Q: What does r2SCAN+rVV10 give for Y₃As₂ (space group P-3m1)?
A: The computed band gap is 0.00 eV.

Task: estimate the r2SCAN shifted to the HSE06 gap result for KBiBeF₆ (space group P2₁/m).
Answer: refractive index at 589 nm (perpendicular to the ab plane) 1.58, refractive index at 589 nm (along a) 1.59 and refractive index at 589 nm (along b) 1.60

Task: estimate the r2SCAN+rVV10 result for K2Sc2NpS6 (space group C2/m).
Answer: net magnetic moment 0.00 μB/atom

Q: What does r²SCAN give for Co₂RuAlC (space group P4/mmm)?
A: The shear modulus is 132 GPa, the Young's modulus is 332 GPa, the Poisson ratio is 0.26, the density is 7.71 g/cm³, the hydrostatic bulk modulus is 229 GPa and the universal anisotropy index is 0.25.

Task: estimate the r2SCAN+rVV10 result for C₄H₆FN₃Zn (space group I-42d).
Answer: bulk modulus 39 GPa

Task: estimate the r²SCAN result for YAg2Zn2 (space group I4/mmm).
Answer: permittivity at 633 nm (ε1) -13 and permittivity at 633 nm (ε2) 6.7

Q: What does r2SCAN+rVV10 give for Cs₂LiRhI₆ (space group P-3m1)?
A: The energy above hull is 1 meV/atom, the cohesive energy is 2.91 eV/atom, the density is 5.01 g/cm³ and the formation energy with spin-orbit coupling is -1.124 eV/atom.

Task: estimate the HSE06 result for ordered K₁.₅Na₀.₅Te (space group Ibam).
Answer: computed least direct gap 2.78 eV, computed band gap with spin-orbit coupling 2.54 eV and computed least direct gap with spin-orbit coupling 2.54 eV

Q: What does r²SCAN give for gamma′-V₂O₅?
A: The bulk over shear modulus is 1.42, the longitudinal sound speed is 4.31 km/s, the transverse sound speed is 2.60 km/s, the mean sound speed is 2.87 km/s, the Debye temperature is 357 K and the minimum lattice thermal conductivity is 0.92 W/(m K).

Q: What does r2SCAN+rVV10 give for Tl₃VSb₃Se₈ (space group R-3m)?
A: The nearest neighbours (V–Se) is 2.61 Å, the nearest neighbours (Sb–Se) is 2.83 Å and the nearest neighbours (Tl–Se) is 3.15 Å.

Task: estimate the r2SCAN+U result for Sr2FeSbO6 (space group P21/c).
Answer: density 5.97 g/cm³

Task: estimate the r2SCAN+rVV10 result for BaHfAs2 (space group R-3m).
Answer: elastic constant (C11) 121 GPa, elastic constant (C12) 33.8 GPa, elastic constant (C13) 50.6 GPa, elastic constant (C33) 140 GPa, elastic constant (C44) 59.5 GPa and elastic constant (C14) 23.5 GPa

Q: What does r2SCAN+U give for Rb₂HgNiF₆ (space group Fm-3m)?
A: The formation energy is -2.42 eV/atom.

Task: estimate the r2SCAN+rVV10 result for Rb2AgNbS4 (space group Fddd).
Answer: hole mass (along a) 0.90 m_e, hole mass (along b) 2.5 m_e and hole mass (along c) 6.1 m_e

Q: What does r²SCAN give for Zr4C3P (space group P63/mmc)?
A: The absorption of a small sphere in water (400 to 700 nm) is 14 μm²/μm³ and the absorption of a small sphere in water (700 to 1350 nm) is 5.8 μm²/μm³.

Task: estimate the r2SCAN+rVV10 result for Tl₅PuSe₄ (space group C2/m).
Answer: mean Bader charge (Tl) 0.46 e, mean Bader charge (Pu) 1.72 e and mean Bader charge (Se) -1.00 e